When a single Os adatom on Ru(10-10) is calculated with PBEsol (remark: functionals disagree on its spin), the distance to the nearest Ru atom (at the easiest hop's saddle) is 2.32 Å, the height above the clean surface's outermost atom (at the easiest hop's saddle) is 1.43 Å, the Bader charge (at the easiest hop's saddle) is -0.17 e and the magnitude of its Hirshfeld spin moment (at the easiest hop's saddle) is 0.00 μB.